Calculated properties

Sc5SnBi4 (I4/m), (001) surface, 8.9 Å film by r²SCAN -> work function 4.5 eV